Ba3In4O9 (R32) / HSE06 / calculated direct band gap: 3.15 eV
GaMgAgTe3 (C2221) / HSE06 / calculated direct band gap: 1.78 eV
ZnBaSbF (P4/nmm) / HSE06 / calculated direct band gap: 0.13 eV
CaThNb2O8 (C2) / HSE06 / calculated direct band gap: 5.57 eV / calculated fundamental gap including spin–orbit effects: 5.29 eV / crystallographic density D_x: 6.24 g/cm3 / energy relative to competing phases: 4 meV atom⁻¹; vs lab value: CaThNb2O8 (monoclinic, C2/c): density = 6.18 g/cm³ (powder)